Simulation summary

According to HSE06, PbRuO3 (space group Pnma) (at 8 GPa) has a net moment of 0.39 μB per atom. At the rMS-RPBEl level, Co3Ni7 (space group Amm2) (+2% uniaxial strain along [100], other dimensions held) shows a net moment of 1.02 μB per atom.